First-principles data

Crystal  Symmetry  Case  Method  Remark  Isotropic part of the zinc-67 hyperfine coupling [MHz]  ⁶⁷Zn dipolar hyperfine coupling T (A∥ = a_iso + 2T) [MHz]
wurtzite ZnO  P63mc  N on O's site, charge 0, spin 1/2, about Cs symmetry, nucleus: Zn with 3 O at 1.96 to 1.98 Å and 1 N at 2.01 Å, 2.01 Å from the atom with the most spin  HSE06 hybrid DFT  its structure isn't quite that of the measured centre; the isotropic part lacks core polarization  -0.19  6.99
InGaZnO4  P2/m  defect pair of a Zn-on-Ga antisite defect and a Zn-on-Ga antisite defect (Zn_Ga–Zn_Ga), Ga and Zn ordered in rows, charge 0, spin 1, about C2h symmetry, nucleus: Zn with 4 O at 1.93 to 2.01 Å, part of the defect, 2.01 Å from the atom with the most spin, mean of 2 alike  PBEsol on HSE06 geometries  a mean over unlike nuclei or directions; not a gapped ground state in this method; the isotropic part lacks core polarization  -12.7  3.39